First-principles data

formula; space group; theory; remark; calculated E_g [eV]
Li4H16As3PC4O12; P1; r²SCAN+D3(BJ); doubtful: the cell isn't fully relaxed; 5.39
Li8SnSiO8; Amm2; HSE06; -; 5.30